According to rVV10, Cu2PdSn2 (P-6m2, No. 187) has a calculated VBM–CBM gap of 0.0 eV.

At the HSE06 level, Hf2InTa (P4/mmm, No. 123) shows a calculated VBM–CBM gap of 0.0 eV.

According to PBEsol+DMFT, Mn2FeSi (F-43m) (on the lattice of Mn2FeGe) has a calculated VBM–CBM gap of 0.0 eV.

According to HSE06, Ag5Sn (P-62m, No. 189) (+2% biaxial strain in the (0001) plane, other dimensions held) has a calculated VBM–CBM gap of 0.0 eV.

At the TPSSh level, Au2KRbSSe (Amm2, No. 38) (+0.5% biaxial strain in the (001) plane) shows a calculated VBM–CBM gap of 2.7 eV.

At the HSE06 level, Al6AsP2Sb3 (P3m1, No. 156) (+1.5% biaxial strain in the (11-20) plane) shows a calculated VBM–CBM gap of 0.8 eV.

At the HISS level, AlInLi2Se4 (I-4, No. 82) shows a calculated VBM–CBM gap of 3.7 eV.

At the vdW-DF-cx level, NbS8Ta3 (R-3m, No. 166) shows a calculated VBM–CBM gap of 0.0 eV.

According to LDA, As4MgSi2Zn (Pc, No. 7) has a calculated VBM–CBM gap of 1.0 eV.

At the HSE06+D3(BJ) level, I6MgPb2 (C2/m, No. 12) (-1.5% uniaxial strain along [010]) shows a calculated VBM–CBM gap of 3.1 eV.

At the PBEsol level, Ni4AuAl3 (P4/mmm) shows a calculated VBM–CBM gap of 0.0 eV.

According to HSE06, LiNa2S2Se2V (P2, No. 3) has a calculated VBM–CBM gap of 2.7 eV.

According to HSE06, MoPt2W (Pmm2, No. 25) has a calculated VBM–CBM gap of 0.0 eV.

According to DSH, Li2O4PTl (I-42m, No. 121) (-1% uniaxial strain along [100]) has a calculated VBM–CBM gap of 5.7 eV.

At the HSE06 level, C2HfLu2 (Immm, No. 71) shows a calculated VBM–CBM gap of 0.0 eV.

At the HSE12s level, GaGe5 (P-6m2, No. 187) shows a calculated VBM–CBM gap of 0.0 eV.